{"compound": "amorphous SiO2 with 4.1 × 10¹⁴ F atoms/cm²", "system": "etch step (*O)SiF3 + CF2(g) → SiF3-CF2-*O (CF2 inserting into the Si-O back bond; once the site has reacted with 1 HF), at a site with one Si that starts bonded to F at 1.56, F at 1.57, F at 1.57 and O at 1.61 Å, whose 1.61 Å bond breaks, 1.45 nm² cell", "method": "r²SCAN+rVV10", "remark": "one patch of a glass that a learned potential made; one site of one small amorphous model; the surface is metastable, as it has a lower form; charges from the smooth valence density", "QTAIM charge of the reacting O atom in the transition state [e]": -1.50, "QTAIM charge of the reacting Si atom in the transition state [e]": 3.27, "QTAIM charge of the reacting C atom in the transition state [e]": 1.24}